Computed values

Calculations on TaPt5Cu2 in I4/mmm with r²SCAN yield an electrons per atom (filled shells, Ta 5d) of 3.7, a band centre from the Fermi level (filled shells, Ta 5d) of -4.10 eV, an electrons per atom (filled shells, Pt 5d) of 9.0, a band centre from the Fermi level (filled shells, Pt 5d) of -3.77 eV, an electrons per atom (filled shells, Cu 3d) of 9.7 and a band centre from the Fermi level (filled shells, Cu 3d) of -2.47 eV.
With r²SCAN, we obtain for Cs2MnFe(CN)6 in Fm-3m a magnetic moment of 0.3 μB/atom.
Calculations on KMgAsO4·6H2O in Pmn2_1, orthorhombic with r2SCAN+rVV10 shifted to the HSE06 gap yield a refractive index at long wavelengths of 1.51, an electronic permittivity of 2.28, a refractive index at 589 nm of 1.52, a birefringence at long wavelengths of 0.017, a birefringence at 589 nm of 0.016 and a Abbe number of 66.
With r2SCAN+U+rVV10, we obtain for CuZrI6 in C2, monoclinic a magnetic moment of 0.0 μB/atom.
Calculations on V2Ni6Cu in P4_2/mnm, tetragonal with r²SCAN yield a formation energy of -0.1 eV/atom.
Calculations on Sr2Zn3(PO4)2(TeO3)2 in P21/c with r²SCAN yield a field gradient Vzz (Te) of -48.4 ×10²¹ V/m² and a field gradient's asymmetry (Te) of 0.17.
Calculations on SiSeS in Cmmm, orthorhombic with r2SCAN+rVV10 yield a mean Bader charge (Si) of 2.46 e, a mean Bader charge (Se) of -1.11 e and a mean Bader charge (S) of -1.35 e.
Calculations on TbNi4As2 in P4_2/mnm, tetragonal with r²SCAN yield a colour CIELAB (L*) of 74, a colour CIELAB (a*) of 3, a colour CIELAB (b*) of 5 and a colour CIELAB (C*) of 6.